DFT results

| Compound | Space group | Method | Result |
|---|---|---|---|
| TaAmK₅P₄ | No. 9 | r²SCAN+rVV10 | electric field gradient Vzz at Ta 5.00 ×10²¹ V/m²; EFG asymmetry (Ta) 0.99; magnitude of e²qQ/h at the Ta site 383 MHz; maximum tantalum nuclear quadrupole resonance (NQR) frequency 73.6 MHz |
| C₈H₁₂CdN₈O₄ | No. 14 | r²SCAN+rVV10 | electric field gradient Vzz at Cd 7.35 ×10²¹ V/m²; EFG asymmetry (Cd) 0.92 |
| La₅BaTe₈ | No. 82 | r²SCAN+rVV10 | electric field gradient Vzz at Ba 2.86 ×10²¹ V/m²; EFG asymmetry (Ba) 0.00; magnitude of e²qQ/h at the Ba site 16.3 MHz; maximum barium nuclear quadrupole resonance (NQR) frequency 8.15 MHz |
| Sr₃SbN | No. 194 | r²SCAN+rVV10 | electric field gradient Vzz at Sr 5.90 ×10²¹ V/m²; EFG asymmetry (Sr) 0.27; magnitude of e²qQ/h at the Sr site 43.5 MHz; maximum strontium nuclear quadrupole resonance (NQR) frequency 7.21 MHz; electric field gradient Vzz at Sb 7.17 ×10²¹ V/m²; EFG asymmetry (Sb) 0.00 |
| Sc4GaAlO | Cmcm | r2SCAN | electric field gradient Vzz at Ga -1.82 ×10²¹ V/m²; EFG asymmetry (Ga) 0.01; magnitude of e²qQ/h at the Ga site 7.53 MHz; maximum gallium nuclear quadrupole resonance (NQR) frequency 3.77 MHz; electric field gradient Vzz at Al -0.47 ×10²¹ V/m²; EFG asymmetry (Al) 0.04 |
| Ba4Pd | I4/mmm | r²SCAN+rVV10 | electric field gradient Vzz at Pd 2.16 ×10²¹ V/m²; EFG asymmetry (Pd) 0.00; magnitude of e²qQ/h at the Pd site 34.5 MHz; maximum palladium nuclear quadrupole resonance (NQR) frequency 10.3 MHz |
| ZnRh₉V₂ | No. 123 | r2SCAN | electric field gradient Vzz at V 0.29 ×10²¹ V/m²; EFG asymmetry (V) 0.00; magnitude of e²qQ/h at the V site 0.362 MHz; maximum vanadium nuclear quadrupole resonance (NQR) frequency 0.078 MHz; electric field gradient Vzz at Zn 1.41 ×10²¹ V/m²; EFG asymmetry (Zn) 0.00 |
| TlCsGeBr₄ | No. 107 | r²SCAN+rVV10 | electric field gradient Vzz at Ge -0.59 ×10²¹ V/m²; EFG asymmetry (Ge) 0.00; magnitude of e²qQ/h at the Ge site 2.78 MHz; maximum germanium nuclear quadrupole resonance (NQR) frequency 0.463 MHz |
| PrTlTe₂ | No. 166 | r²SCAN+rVV10 | electric field gradient Vzz at Tl -1.99 ×10²¹ V/m²; EFG asymmetry (Tl) 0.00; electric field gradient Vzz at Te 2.85 ×10²¹ V/m²; EFG asymmetry (Te) 0.00 |
| Nb₃LaO₉ | No. 11 | r2SCAN | electric field gradient Vzz at La 15.7 ×10²¹ V/m²; EFG asymmetry (La) 0.13; magnitude of e²qQ/h at the La site 78.3 MHz; maximum lanthanum nuclear quadrupole resonance (NQR) frequency 16.7 MHz |
| YBaKB₆O₁₂ | No. 146 | r2SCAN | electric field gradient Vzz at K 2.00 ×10²¹ V/m²; EFG asymmetry (K) 0.00; magnitude of e²qQ/h at the K site 2.91 MHz; maximum potassium nuclear quadrupole resonance (NQR) frequency 1.46 MHz; electric field gradient Vzz at Ba 7.24 ×10²¹ V/m²; EFG asymmetry (Ba) 0.00 |
| C7H8S | P21/c | r²SCAN+rVV10 | electric field gradient Vzz at S -25.0 ×10²¹ V/m²; EFG asymmetry (S) 0.64; magnitude of e²qQ/h at the S site 42.0 MHz; maximum sulfur nuclear quadrupole resonance (NQR) frequency 22.4 MHz |
| Ga₃RbP₆O₂₀ | No. 20 | r2SCAN | electric field gradient Vzz at Rb -3.78 ×10²¹ V/m²; EFG asymmetry (Rb) 0.46; magnitude of e²qQ/h at the Rb site 12.2 MHz; maximum rubidium nuclear quadrupole resonance (NQR) frequency 6.32 MHz |
| Zn₆AgCu | No. 123 | r2SCAN | electric field gradient Vzz at Cu 0.28 ×10²¹ V/m²; EFG asymmetry (Cu) 0.00; magnitude of e²qQ/h at the Cu site 1.48 MHz; maximum copper nuclear quadrupole resonance (NQR) frequency 0.738 MHz; electric field gradient Vzz at Ag 0.50 ×10²¹ V/m²; EFG asymmetry (Ag) 0.00 |
| Ni₅GeTe₂ | No. 139 | r²SCAN+rVV10 | electric field gradient Vzz at Ge -2.73 ×10²¹ V/m²; EFG asymmetry (Ge) 0.00; magnitude of e²qQ/h at the Ge site 12.9 MHz; maximum germanium nuclear quadrupole resonance (NQR) frequency 2.15 MHz; electric field gradient Vzz at Te -8.64 ×10²¹ V/m²; EFG asymmetry (Te) 0.00 |
| K₂LiN₃H₆ | No. 84 | r2SCAN | electric field gradient Vzz at Li 0.13 ×10²¹ V/m²; EFG asymmetry (Li) 0.84; magnitude of e²qQ/h at the Li site 0.126 MHz; maximum lithium nuclear quadrupole resonance (NQR) frequency 0.070 MHz |
| Cu₂LaSrSb₂ | No. 164 | r²SCAN+rVV10 | electric field gradient Vzz at Sr -1.12 ×10²¹ V/m²; EFG asymmetry (Sr) 0.00; magnitude of e²qQ/h at the Sr site 8.23 MHz; maximum strontium nuclear quadrupole resonance (NQR) frequency 1.37 MHz; electric field gradient Vzz at La 0.68 ×10²¹ V/m²; EFG asymmetry (La) 0.00 |
| LaMg8Sb6 | R-3 | r²SCAN+rVV10 | electric field gradient Vzz at La 3.19 ×10²¹ V/m²; EFG asymmetry (La) 0.00; magnitude of e²qQ/h at the La site 15.9 MHz; maximum lanthanum nuclear quadrupole resonance (NQR) frequency 3.40 MHz; electric field gradient Vzz at Sb -7.84 ×10²¹ V/m²; EFG asymmetry (Sb) 0.17 |
| PdSc₂Si | No. 38 | r2SCAN | electric field gradient Vzz at Pd 10.4 ×10²¹ V/m²; EFG asymmetry (Pd) 0.08; magnitude of e²qQ/h at the Pd site 166 MHz; maximum palladium nuclear quadrupole resonance (NQR) frequency 49.7 MHz; electric field gradient Vzz at Si 2.56 ×10²¹ V/m²; EFG asymmetry (Si) 0.08 |
| Sc4SiSe3 | P2/c | r2SCAN | electric field gradient Vzz at Si 0.46 ×10²¹ V/m²; EFG asymmetry (Si) 0.14 |
| Fe5Rh | P4/mmm | r2SCAN | electric field gradient Vzz at Rh 0.95 ×10²¹ V/m²; EFG asymmetry (Rh) 0.00 |
| Sr₃CoC₃N₃ | No. 176 | r2SCAN | electric field gradient Vzz at Sr 6.32 ×10²¹ V/m²; EFG asymmetry (Sr) 0.41; magnitude of e²qQ/h at the Sr site 46.6 MHz; maximum strontium nuclear quadrupole resonance (NQR) frequency 7.66 MHz; electric field gradient Vzz at Co 0.94 ×10²¹ V/m²; EFG asymmetry (Co) 0.00 |
| RhGeS₃ | No. 12 | r²SCAN+rVV10 | electric field gradient Vzz at Rh 2.60 ×10²¹ V/m²; EFG asymmetry (Rh) 0.82; electric field gradient Vzz at Ge -3.04 ×10²¹ V/m²; EFG asymmetry (Ge) 0.07; magnitude of e²qQ/h at the Ge site 14.4 MHz; maximum germanium nuclear quadrupole resonance (NQR) frequency 2.40 MHz |
| CsPbC₂O₆ | No. 15 | r2SCAN | electric field gradient Vzz at Cs 7.78 ×10²¹ V/m²; EFG asymmetry (Cs) 0.26; magnitude of e²qQ/h at the Cs site 0.645 MHz; maximum cesium nuclear quadrupole resonance (NQR) frequency 0.137 MHz; electric field gradient Vzz at Pb -6.62 ×10²¹ V/m²; EFG asymmetry (Pb) 0.32 |